DFT results

When Bi10As14O35 (P1) is calculated with r2SCAN, the incompressibility is 24 GPa.